Computed values

- Ag3PS4 in #31: PBEsol+D3 hole conductivity effective mass (directional harmonic mean) 0.917 m0
- Sr2ScAuO6 in #225, 3 GPa: SCAN (remark: doubtful) hole conductivity effective mass (directional harmonic mean) 2.247 m0
- C5H8BrIN2OTe in #2: r2SCAN+D3(BJ) (remark: doubtful) hole conductivity effective mass (directional harmonic mean) 3.373 m0
- Cu4Al2InBS8 in #5, (001)-plane biaxial strain: +0.5%: PBEsol hole conductivity effective mass (directional harmonic mean) 0.743 m0, strain energy per atom 0.375 meV atom⁻¹, average in-plane stress (tensile positive) 0.793 GPa